Computed values

| crystal | space group | case | functional | remark | result |
|---|---|---|---|---|---|
| CsFeF4 | Pbcm | Rb substituting for Cs, 1 in 4 | PBEsol | not the ground state | unit cell dimension a 6.394 Å; b-axis lattice constant 7.774 Å; lattice parameter c 7.826 Å; average of the 11 shortest interatomic distances from the doping site 3.143 Å; change in average atomic volume -2.005 % |
| Ru₇Si₆Zr₄ | Im3̄m, No. 229 | Ta_Zr, 1 of 8 replaced | PET-OMAD-S (machine-learned potential) | - | energy of substitution 1.12 eV |
| Al₂CuIr(110) surface | Cmme, No. 67 | 8.6 Å thin film | rev-vdW-DF2 | doubtful: it includes the strain energy of another functional's geometry | surface formation energy 1.80 J/m2 |
| B₂CaIr₂(010) surface | Fddd, No. 70 | 4.6 Å thin film | LDA | - | electron work function 4.57 eV |
| Pt5Se8Te2 | P-3m1 | S substituting for Se (site 3 of 4), 1 in 24 | r2SCAN+D3(BJ)-ATM | - | N(E) within ~0.4 eV of EF 0.260 states/eV per atom |
| Mg₅Sc₃ | Cmmm, No. 65 | neutral V_Sc (14-fold site), Mg-rich environment, 32 atoms per supercell | PET-OMAD-S (machine-learned potential) | - | defect formation enthalpy ΔHf 0.99 eV |
| Ru5GeSi4 | P4/mmm | (110) surface, 6.2 Å film | AM05 | - | computed band gap Eg 0.00 eV |
| In5Al3Sb8 | Amm2 | Sn substituting for Sb (site 4 of 6), 1 in 16 | HSE06 | - | computed maximum bandgap in the neighbourhood of the Fermi energy 0.661 eV; computed energy separation between the highest filled and lowest empty states 0.000 eV |